## amorphous InGaZnO4 of low density (4.75 g/cm³), O atom (bonded to 2 Ga and 1 Zn; 2.77 Å from the defect) at an O vacancy holding two H (charge 0; as two H on metals; the missing O was bonded to 2 In and 1 Ga; nearest metals Ga at 1.7 Å, In at 2.0 Å, In at 2.4 Å, Ga at 3.3 Å and Zn at 3.8 Å)
LAK on r2SCAN geometries results
remark: such values missed their lab check; a learned potential made the glass
¹⁷O quadrupolar coupling constant C_Q: 5.21 MHz